We ran rVV10 on ordered Hf0.5Zr0.5Se1.5Te0.5 in P3m1, trigonal (biaxial ε∥ = -1%, (0001) plane) and found that its density of states N(E) averaged over approximately EF ± 0.2 eV is 0.209 states/eV per atom, its strain energy is 1.875 meV per atom and its avg. in-plane stress (+ = tension) is -1.048 GPa.
We ran DFT (LDA) on NaMnSe2 in I-4m2, tetragonal and found that its density of states N(E) averaged over approximately EF ± 0.2 eV is 0.661 states/eV per atom, its mean magnitude of the group velocity on the Fermi surface is 2.746 10⁵ m/s, its spin polarization P close to the Fermi level is 4.08 % and its largest local magnetic moment (spin contribution) is 3.195 Bohr magnetons.
We ran HSE06+D3(BJ) on 1T-palladium diselenide in P-3m1, trigonal (at 1 GPa) and found that its density of states N(E) averaged over approximately EF ± 0.2 eV is 0.303 states/eV per atom and its mean magnitude of the group velocity on the Fermi surface is 5.631 10⁵ m/s.
When Ti4InC2As in P-6m2, hexagonal is calculated with DFT-PBEsol, the density of states N(E) averaged over approximately EF ± 0.2 eV is 0.545 states/eV per atom, the G_VRH is 82.94 GPa, the polycrystalline Young's modulus (Hill) is 211.1 GPa, the C11 is 244.0 GPa, the C12 is 126.8 GPa and the C13 is 94.65 GPa.
We ran HISS on L10 MnPd in P4/mmm, tetragonal (remark: not the ground state) and found that its density of states N(E) averaged over approximately EF ± 0.2 eV is 0.285 states/eV per atom, its spin polarization P close to the Fermi level is -6.12 % and its largest local magnetic moment (spin contribution) is 4.569 Bohr magnetons. Experiment gives MnPd (CuAuI type, P4/mmm) an ordered moment of 4.4 μB (for Mn, 298 K, neutron diffraction).
We ran DFT-PBEsol on NbSiP in P4/nmm, tetragonal (+4.5% shear, axes [001] and [110]) and found that its density of states N(E) averaged over approximately EF ± 0.2 eV is 0.183 states/eV per atom, its strain energy is 4.644 meV per atom and its σ_shear is 3.028 GPa.
When V2In in I4/mmm, tetragonal (biaxially strained by -3% in the (001) plane, cell otherwise fixed) is calculated with r2SCAN+SOC, the density of states N(E) averaged over approximately EF ± 0.2 eV is 0.592 states/eV per atom, the mean magnitude of the group velocity on the Fermi surface is 4.008 10⁵ m/s, the strain energy is 34.89 meV per atom and the avg. in-plane stress (+ = tension) is -12.62 GPa.
When Nb3CrC4 in Pm-3m, cubic is calculated with MS1, the density of states N(E) averaged over approximately EF ± 0.2 eV is 0.286 states/eV per atom, the spin polarization P close to the Fermi level is -5.03 % and the largest local magnetic moment (spin contribution) is 2.366 Bohr magnetons.
When PtAg3 in Pm-3m, cubic (at 8 GPa) is calculated with DFT-HSE06, the density of states N(E) averaged over approximately EF ± 0.2 eV is 0.223 states/eV per atom and the mean magnitude of the group velocity on the Fermi surface is 10.44 10⁵ m/s.
When half-Heusler MnCoTe is calculated with DFT-HSE06, the density of states N(E) averaged over approximately EF ± 0.2 eV is 0.363 states/eV per atom, the spin polarization P close to the Fermi level is 95.90 % and the largest local magnetic moment (spin contribution) is 4.281 Bohr magnetons.
When RuTi3CN in Amm2, orthorhombic is calculated with vdW-DF, the density of states N(E) averaged over approximately EF ± 0.2 eV is 0.821 states/eV per atom.
We ran DFT-r2SCAN on magnesium stannide (Mg2Sn) in P6_3/mmc, hexagonal (cell parameters taken from Mg2Ga) (remark: doubtful) and found that its density of states N(E) averaged over approximately EF ± 0.2 eV is 0.335 states/eV per atom.
When Hf2Ta2CN3 in P4mm (on the lattice of Hf2Zr2CN3) is calculated with BLYP, the density of states N(E) averaged over approximately EF ± 0.2 eV is 0.382 states/eV per atom.
We ran DFT-HSE06 on full-Heusler TiCo2Si and found that its density of states N(E) averaged over approximately EF ± 0.2 eV is 0.129 states/eV per atom, its spin polarization P close to the Fermi level is 100 % and its largest local magnetic moment (spin contribution) is 1.385 Bohr magnetons.
We ran DFT-r2SCAN on TaSi2C3 in P3m1, trigonal (cell parameters taken from TiSi2C3) and found that its density of states N(E) averaged over approximately EF ± 0.2 eV is 0.333 states/eV per atom.
We ran BEEF-vdW on Zr2CO in Pmma, orthorhombic (cell parameters taken from Zr2CN) and found that its density of states N(E) averaged over approximately EF ± 0.2 eV is 0.267 states/eV per atom.
We ran MS-B86bl on Pt2B in P6_3/mmc, hexagonal and found that its density of states N(E) averaged over approximately EF ± 0.2 eV is 0.567 states/eV per atom and its E − E(Pnnm) is 38.98 meV per atom.
When GaBAsSb in Pmm2, orthorhombic is calculated with TPSS, the density of states N(E) averaged over approximately EF ± 0.2 eV is 0.044 states/eV per atom.
We ran DFT-HSE06 on CaCd5 in P6/mmm, hexagonal (cell parameters taken from CaAu5) and found that its density of states N(E) averaged over approximately EF ± 0.2 eV is 0.346 states/eV per atom.
When MgCdPd3Si in R3m, rhombohedral is calculated with r2SCAN+rVV10, the density of states N(E) averaged over approximately EF ± 0.2 eV is 0.195 states/eV per atom.
We ran DFT-HSE06 on NbZn in P4/mmm and found that its density of states N(E) averaged over approximately EF ± 0.2 eV is 0.345 states/eV per atom, its mean magnitude of the group velocity on the Fermi surface is 7.760 10⁵ m/s, its G_VRH is 76.09 GPa, its polycrystalline Young's modulus (Hill) is 195.5 GPa, its C11 is 269.2 GPa and its C12 is 86.54 GPa.
When Zr2AuGa in Pmmm, orthorhombic is calculated with AM05, the density of states N(E) averaged over approximately EF ± 0.2 eV is 0.853 states/eV per atom and the mean magnitude of the group velocity on the Fermi surface is 3.776 10⁵ m/s.
When YPtPdIn in F-43m, cubic is calculated with WC, the density of states N(E) averaged over approximately EF ± 0.2 eV is 0.479 states/eV per atom and the mean magnitude of the group velocity on the Fermi surface is 7.087 10⁵ m/s.
We ran r2SCAN+SOC on BaTiAs2 in P6_3/mmc, hexagonal and found that its density of states N(E) averaged over approximately EF ± 0.2 eV is 0.240 states/eV per atom.
When AgCuZnGeTe4 in I-4, tetragonal is calculated with DFT-PBEsol, the density of states N(E) averaged over approximately EF ± 0.2 eV is 0.122 states/eV per atom, the G_VRH is 19.22 GPa, the polycrystalline Young's modulus (Hill) is 51.39 GPa, the C11 is 69.22 GPa, the C12 is 43.14 GPa and the C13 is 44.78 GPa.
When Cd4Al in Immm, orthorhombic is calculated with SCAN (remark: doubtful), the density of states N(E) averaged over approximately EF ± 0.2 eV is 0.311 states/eV per atom.
We ran DFT-PBEsol on LaNi2Mg in R-3m, rhombohedral and found that its density of states N(E) averaged over approximately EF ± 0.2 eV is 0.635 states/eV per atom, its mean magnitude of the group velocity on the Fermi surface is 3.501 10⁵ m/s, its G_VRH is 28.46 GPa, its polycrystalline Young's modulus (Hill) is 74.87 GPa, its C11 is 112.2 GPa and its C12 is 55.37 GPa.
We ran DFT-HSE06 on Cd3Zr in P4/mmm, tetragonal and found that its density of states N(E) averaged over approximately EF ± 0.2 eV is 0.424 states/eV per atom and its mean magnitude of the group velocity on the Fermi surface is 7.169 10⁵ m/s.
When ZrMoSe3Te in P3m1, trigonal (+3% shear, axes [1-100] and [0001]) is calculated with r2SCAN+rVV10, the density of states N(E) averaged over approximately EF ± 0.2 eV is 0.332 states/eV per atom, the strain energy is 0.621 meV per atom and the σ_shear is 0.276 GPa.
When IrPt3 in P4/mmm, tetragonal is calculated with DFT-PBEsol (remark: doubtful), the density of states N(E) averaged over approximately EF ± 0.2 eV is 1.558 states/eV per atom.
We ran SG4 on Ge4Si3C in Pm, monoclinic and found that its density of states N(E) averaged over approximately EF ± 0.2 eV is 0.172 states/eV per atom.
We ran DFT (LDA) on manganese metal (Mn) in R-3m, rhombohedral (biaxially strained by +2% in the (0001) plane, cell otherwise fixed) and found that its density of states N(E) averaged over approximately EF ± 0.2 eV is 1.456 states/eV per atom, its mean magnitude of the group velocity on the Fermi surface is 2.884 10⁵ m/s, its strain energy is 18.73 meV per atom and its avg. in-plane stress (+ = tension) is 14.19 GPa.